Task: estimate the OFR2 result for PdTeI (P42/mmc).
Answer: average DOS within approximately ±0.4 eV of the Fermi level 0.500 states/eV per atom